First-principles data

Formula; Symmetry; Method; Mean plasma frequency [eV]
Ir3Si4; Pnma; r²SCAN, from the Fermi surface; 3.38
AuCdHg; P3m1; r²SCAN+rVV10, from the Fermi surface; 7.92
Al3Li3Zn5; P3m1; r²SCAN, from the Fermi surface; 6.16
Nb5Ni4P4; I4/m; r²SCAN+rVV10, from the Fermi surface; 2.42
B2CN; Pmma; r²SCAN, from the Fermi surface; 5.70
Pd5Si3; Pbam; r²SCAN, from the Fermi surface; 4.31
O13P2W3; P-62m; r²SCAN+rVV10, from the Fermi surface; 2.80
SnBi3Sb6; R3m; r²SCAN, from the Fermi surface; 2.93
Ge5Se6; C2/m; r²SCAN, from the Fermi surface; 2.90
ordered Sr0.5Ca1.5AlGeO6; Pm; r²SCAN+rVV10, from the Fermi surface; 2.22
Bi3Pb; Im-3m; r²SCAN+rVV10, from the Fermi surface; 7.83
PPb; Fm-3m; r²SCAN, from the Fermi surface; 8.34
N2Sn5Th2; I4/mmm; r²SCAN+rVV10, from the Fermi surface; 4.51
Sb4Sn; R-3m; r²SCAN+rVV10, from the Fermi surface; 9.66
rutile TaO2; P42/mnm; r²SCAN, from the Fermi surface; 5.01
Ga2Hg; P-3m1; r²SCAN+rVV10, from the Fermi surface; 9.44
AuCuHg; F-43m; r²SCAN+rVV10, from the Fermi surface; 8.24
B2Co2Ho; I4/mmm; r²SCAN, from the Fermi surface; 4.48
Cu2Ga8Sr; I4/mmm; r²SCAN, from the Fermi surface; 5.70
GePaTc; Pnma; PBEsol, from the Fermi surface; 1.93
AsSeZn2; P-4m2; r²SCAN, from the Fermi surface; 3.98
Au2GaMg; P6_3/mmc; r²SCAN, from the Fermi surface; 6.44
AsGe2S2; C2/m; r²SCAN, from the Fermi surface; 2.81
LaCu2Ga8; I4/mmm; r²SCAN, from the Fermi surface; 5.05
F3Nb2O3; I2_13; r²SCAN, from the Fermi surface; 2.24
Cu6Be6Zn; I4/mmm; r²SCAN, from the Fermi surface; 8.32
Mo2Si; I4/mcm; r²SCAN, from the Fermi surface; 4.81
Au2Y; I4/mmm; r²SCAN, from the Fermi surface; 4.93
Cu4SiZn3; R-3m; r²SCAN, from the Fermi surface; 8.05
NaS3Y2; P6_3/mmc; r²SCAN, from the Fermi surface; 2.58
Ga2SiAs; P-4m2; r²SCAN, from the Fermi surface; 4.53
BeCu; Pm-3m; r²SCAN+rVV10, from the Fermi surface; 9.75